DFT results

ordered Sn0.5Ge0.5S0.25Te0.75 (space group Pm, #6), neutral Te vacancy (next to 1 Ge and 2 Sn), relative to the pure elements, supercell of 32 atoms; r2SCAN+rVV10; E_form: 1.83 eV